DFT results

## Li1 Ru1 Si1 Ta1 (F-43m, cubic)
SG4 results
volume: 13.4 Å³/atom